Simulation summary

Task: estimate the DFT-r2SCAN result for NdB2C2 [P4/mbm] (remark: metallic, and in good metals electrons carry most of the heat).
Answer: electronic thermal conductivity by Wiedemann Franz at 300 K 46 W/(m K), bulk over shear modulus 1.38, longitudinal sound speed 7.84 km/s, transverse sound speed 4.76 km/s, mean sound speed 5.26 km/s, Debye temperature 702 K and minimum lattice thermal conductivity 1.9 W/(m K)